Computed values

formula, case, theory, remark, Al 2p3/2 XPS peak position on a binding-energy scale zeroed at the adsorbate-free surface's vacuum level and calibrated with one measured line [eV]
amorphous Al2O3 with a surface fluorine density of 7.2 nm⁻², "surface Al atom (bonded to F and 4 O, and to F of the adsorbate; 1.6 Å below the adsorbate-free surface's top heavy atom) beside intact adsorbed ClF3, adsorbate coverage of 0.90 per nm²", r²SCAN ΔSCF on r²SCAN+rVV10 geometries, "its lab check passed, but had no case like this; one small patch, and a learned potential made the glass; the surface is metastable, as it has a lower form; partly dissociated, with a bond stretched by over 18%; its calibration, in a metal, may not carry over; a bond of the surface opens", 81.80